{"formula": "AlN", "case": "Os_Al defect, charge -2, spin 3/2, about C3v symmetry, nucleus: Al with 4 N at 1.87 to 1.90 Å, 5.22 Å from the atom with the most spin, mean of 6 alike", "xc": "HSE", "quadrupole coupling constant CQ(²⁷Al) [MHz]": 2.37, "quadrupole asymmetry parameter": 0.76, "Voronoi spin population of the atom [electrons]": 0.003, "s contribution to the site's PAW-sphere spin magnetisation [electrons]": 0.001, "l = 1 component of the spin population in the atom's PAW sphere [electrons]": 0.001}
{"formula": "alpha-Al2O3", "sg": "R-3c", "case": "C on Al's site next to Cl on O's site, charge +1, spin 1/2, about C1 symmetry, nucleus: Al with 6 O at 1.83 to 1.97 Å, 2.71 Å from the atom with the most spin", "xc": "HSE", "quadrupole coupling constant CQ(²⁷Al) [MHz]": 2.14, "quadrupole asymmetry parameter": 0.64, "Voronoi spin population of the atom [electrons]": 0.010, "s contribution to the site's PAW-sphere spin magnetisation [electrons]": 0.004, "l = 1 component of the spin population in the atom's PAW sphere [electrons]": 0.005, "d-orbital spin population in the atom's PAW sphere [electrons]": 0.002}